First-principles data

formula	space group	case	theory	result
beta-tin-type indium antimonide	No. 119	-	DFT (PBEsol)	N(E) within ~0.2 eV of EF 0.401 states/eV per atom; mean Fermi speed 12.17 10⁵ m/s
InPb	No. 221	-	DFT (PBEsol)	N(E) within ~0.2 eV of EF 0.503 states/eV per atom; mean Fermi speed 13.00 10⁵ m/s
rock-salt ZrN	Fm-3m	-	r2SCAN meta-GGA	N(E) within ~0.2 eV of EF 0.327 states/eV per atom; mean Fermi speed 10.39 10⁵ m/s
FeBN2	P-3m1	-	r²SCAN+rVV10	N(E) within ~0.2 eV of EF 0.385 states/eV per atom
TaPbSe2	No. 187	-	r2SCAN meta-GGA	N(E) within ~0.2 eV of EF 0.344 states/eV per atom; mean Fermi speed 5.411 10⁵ m/s
ordered Hf0.75Ti0.25C	No. 65	+4.5% [010]/[100] shear strain	WC	N(E) within ~0.2 eV of EF 0.146 states/eV per atom
Ba2TiTaO6	No. 123	+2% equibiaxial strain in (001)	MS2	N(E) within ~0.2 eV of EF 0.241 states/eV per atom
platinum dibismuthide (PtBi2)	No. 139	-	PBE+D3(BJ)	N(E) within ~0.2 eV of EF 0.437 states/eV per atom; mean Fermi speed 7.821 10⁵ m/s
Zr5C2N3	No. 166	-	DFT-LDA	N(E) within ~0.2 eV of EF 0.250 states/eV per atom
GdRu2Ge2	No. 139	constrained to the GdRu2Si2 lattice	DFT (PBEsol)	N(E) within ~0.2 eV of EF 0.547 states/eV per atom; spin polarization near the Fermi level -8.61 %; maximum local spin moment 6.805 μ_B
Mn2AsP2	No. 194	+1.5% equibiaxial strain in (11-20)	rev-vdW-DF2	N(E) within ~0.2 eV of EF 0.740 states/eV per atom; E_strain 4.349 meV/atom; average in-plane normal stress (+ tensile, − compressive) 3.561 GPa
PbZn4Se5	No. 139	P = 2 GPa	DFT (PBEsol)	N(E) within ~0.2 eV of EF 0.198 states/eV per atom